{"formula": "bixbyite In2O3", "sg": "Ia-3", "case": "Rh on In's site, in its lowest form at each charge", "xc": "DD-r2SCAN", "remark": "the supercell may bias an open shell's anisotropy; not checked against measurements", "(dE_f/dε_∥)_min over orientations, (001) biaxial strain, tension positive, q = +1, E_F = E_VBM [meV/%]": 66, "(dE_f/dε_∥)_max over orientations, (001) biaxial strain, tension positive, q = +1, E_F = E_VBM [meV/%]": 87, "dE_f/dε for uniaxial stress ∥ [110] (ε > 0 in tension, q = +1, E_F = E_VBM, min. over orientations) [meV/%]": 16, "formation energy change per unit tensile strain under [110] uniaxial stress, highest value over orientations, q = +1, E_F at the valence band maximum [meV/%]": 41}
{"formula": "beta-trisilicon tetranitride", "case": "silicon–nitrogen divacancy (Vac(Si)–Vac(N)), charge-state-specific ground-state geometry", "xc": "DFT-HSE06", "remark": "the supercell may bias an open shell's anisotropy; not checked against measurements", "rate of change of formation energy with (001) in-plane biaxial tensile strain at charge 0 [meV/%]": -177, "strain sensitivity of the defect formation energy under [100] uniaxial tensile stress, signed minimum over orientations (q = 0) [meV/%]": -124, "dE_f/dε for uniaxial stress ∥ [100] (ε > 0 in tension, q = 0, max. over orientations) [meV/%]": 6}
{"formula": "baddeleyite (zirconium(IV) oxide)", "case": "nickel atom occupying a zirconium lattice site (Ni(Zr)), charge-state-specific ground-state geometry", "xc": "DFT-HSE06", "remark": "the supercell may bias an open shell's anisotropy; not checked against measurements", "dE_f/dε_∥ ((001) biaxial strain, tension positive, charge state -1, E_F = E_VBM) [meV/%]": 57, "slope of defect formation energy vs. tensile strain, uniaxial stress along [100], charge -1, Fermi level at the valence band edge [meV/%]": -20}
{"formula": "hafnium zirconate", "sg": "Pc", "case": "manganese atom occupying a hafnium lattice site (Mn(Hf)), ordered alloy, lowest-energy configuration for each charge state", "xc": "DD-r2SCAN", "remark": "the supercell may bias an open shell's anisotropy; not checked against measurements", "dE_f/dε_∥ ((001) biaxial strain, tension positive, charge state -2, E_F = E_VBM) [meV/%]": -62, "slope of defect formation energy vs. tensile strain, uniaxial stress along [100], charge -2, Fermi level at the valence band edge [meV/%]": 25}
{"formula": "rock salt magnesium monoxide", "case": "mercury atom occupying a magnesium lattice site (Hg(Mg)), charge-state-specific ground-state geometry", "xc": "DD-r2SCAN", "remark": "the supercell may bias an open shell's anisotropy; not checked against measurements", "(dE_f/dε_∥)_min over orientations, (001) biaxial strain, tension positive, q = +1, E_F = E_VBM [meV/%]": -205, "(dE_f/dε_∥)_max over orientations, (001) biaxial strain, tension positive, q = +1, E_F = E_VBM [meV/%]": -80, "dE_f/dε for uniaxial stress ∥ [110] (ε > 0 in tension, q = +1, E_F = E_VBM, min. over orientations) [meV/%]": -96, "formation energy change per unit tensile strain under [110] uniaxial stress, highest value over orientations, q = +1, E_F at the valence band maximum [meV/%]": -38}
{"formula": "quartz (silicon(IV) oxide)", "sg": "P3221", "case": "aluminum atom occupying a silicon lattice site (Al(Si)), charge-state-specific ground-state geometry", "xc": "HSEsol", "remark": "the supercell may bias an open shell's anisotropy; not checked against measurements", "rate of change of formation energy with (001) in-plane biaxial tensile strain at charge 0 [meV/%]": -37, "strain sensitivity of the defect formation energy under [100] uniaxial tensile stress, signed minimum over orientations (q = 0) [meV/%]": -21, "dE_f/dε for uniaxial stress ∥ [100] (ε > 0 in tension, q = 0, max. over orientations) [meV/%]": -6}
{"formula": "indium gallium zinc oxide", "sg": "P2/m", "case": "tungsten–lithium complex (W(In)–Li(Zn)), cations ordered, energetically most favourable configuration at each charge", "xc": "DFT-r2SCAN", "remark": "the supercell may bias an open shell's anisotropy; not checked against measurements", "rate of change of formation energy with (001) in-plane biaxial tensile strain at charge 0 [meV/%]": 38, "∂E_form/∂ε for [100] uniaxial loading with free lateral relaxation, tensile strain positive, charge 0 [meV/%]": -8}
{"formula": "monoclinic hafnium(IV) oxide", "sg": "P21/c", "case": "interstitial carbon atom (C(i)), charge-state-specific ground-state geometry", "xc": "DD-r2SCAN", "remark": "the supercell may bias an open shell's anisotropy; not checked against measurements", "dE_f/dε_∥ ((001) biaxial strain, tension positive, charge state +1, E_F = E_VBM) [meV/%]": -117, "slope of defect formation energy vs. tensile strain, uniaxial stress along [100], charge +1, Fermi level at the valence band edge [meV/%]": -9}
{"formula": "theta-Al2O3", "sg": "C2/m", "case": "vacancy of O next to a vacancy of O, in its lowest form at each charge", "xc": "DD-r2SCAN", "remark": "the supercell may bias an open shell's anisotropy; not checked against measurements", "dE_f/dε_∥ ((001) biaxial strain, tension positive, charge state -1, E_F = E_VBM) [meV/%]": 32, "slope of defect formation energy vs. tensile strain, uniaxial stress along [100], charge -1, Fermi level at the valence band edge [meV/%]": -8}
{"formula": "hexagonal lanthanum sesquioxide", "case": "scandium atom occupying a lanthanum lattice site (Sc(La)), charge-state-specific ground-state geometry", "xc": "DFT-r2SCAN", "remark": "the supercell may bias an open shell's anisotropy; unreliable, as a carrier is only weakly bound; not checked against measurements", "dE_f/dε_∥ ((001) biaxial strain, tension positive, charge state -1, E_F = E_VBM) [meV/%]": 37, "dE_f/dε for uniaxial stress ∥ [100] (ε > 0 in tension, q = -1, E_F = E_VBM, min. over orientations) [meV/%]": -5, "formation energy change per unit tensile strain under [100] uniaxial stress, highest value over orientations, q = -1, E_F at the valence band maximum [meV/%]": 13}
{"formula": "β-gallium sesquioxide", "case": "zinc atom occupying a gallium lattice site (Zn(Ga)), charge-state-specific ground-state geometry", "xc": "DFT-HSE06", "remark": "the supercell may bias an open shell's anisotropy; not checked against measurements", "dE_f/dε_∥ ((001) biaxial strain, tension positive, charge state +1, E_F = E_VBM) [meV/%]": -173, "slope of defect formation energy vs. tensile strain, uniaxial stress along [100], charge +1, Fermi level at the valence band edge [meV/%]": -95}